DFT results

SrCaAlGeO6(210) surface [F-43m] by r²SCAN+rVV10 → surface energy 1.5 J/m²
Cs2Bi2V2WO12(100) surface [C2/c] by DFT-PBEsol → surface energy 0.3 J/m²
ordered AlSb0.8P0.2(11-23) surface [R3m] by r²SCAN+rVV10 (remark: may be polar) → surface energy 0.9 J/m²
ZnGeN2 [Pca21], (101) surface by DFT-r2SCAN (remark: may be polar) → surface energy 2.3 J/m²
PbMo6O12(10-10) surface [R-3] by DFT-r2SCAN → surface energy 1.3 J/m²
Sc3HfTc2Al2(111) surface [Pn-3m] by DFT-r2SCAN → surface energy 2.0 J/m²
TiNbO4(101) surface [I-4m2] by DFT-r2SCAN → surface energy 0.8 J/m²
MnCo2As [Fm-3m], (110) surface by DFT-r2SCAN → surface energy 1.6 J/m²
Cs2TiSnMo2O8(AsO4)2 [P-1], (001) surface by DFT-r2SCAN → surface energy 0.2 J/m²
SnBi2Sb2(01-15) surface [P-3m1] by DFT-r2SCAN → surface energy 0.3 J/m²
Rb4O(213) surface [I4/mmm] by r²SCAN+rVV10 → surface energy 0.2 J/m²
SrLaFe9Pt3InSb36(11-20) surface [P3], ISPIN = 1 by DFT-r2SCAN (remark: may be polar) → surface energy 1.0 J/m²
LiYGe2Se4(110) surface [Cm] by DFT-r2SCAN → surface energy 0.3 J/m²
K2Cu3Se3(001) surface [P4/nmm] by r²SCAN+rVV10 → surface energy 0.2 J/m²
GaSbO4(210) surface [P-421m] by r²SCAN+rVV10 → surface energy 1.8 J/m²
ThPt4Si(11-20) surface [P6/mmm] by DFT-PBEsol → surface energy 1.6 J/m²
AgO [P2/c], (11-1) surface by DFT-r2SCAN → surface energy 0.7 J/m²
CaYHf2N4 [Imma], (110) surface by DFT-r2SCAN → surface energy 1.3 J/m²
Tl2PdAs4Se8(201) surface [C2/c] by r²SCAN+rVV10 (remark: may be polar) → surface energy 0.3 J/m²
Be2(NH3)B2N2F4(0001) surface [P3] by r²SCAN+rVV10 → surface energy 0.2 J/m²
cinnabar HgTe(11-22) surface by r²SCAN+rVV10 → surface energy 0.4 J/m²
Ni2Be2Si [P3m1], (10-10) surface, no spin by DFT-r2SCAN → surface energy 2.0 J/m²
MgBeS2(010) surface [Pna21] by DFT-r2SCAN → surface energy 0.6 J/m²
ZnPd3Se4(110) surface [P-43n] by DFT-r2SCAN → surface energy 0.8 J/m²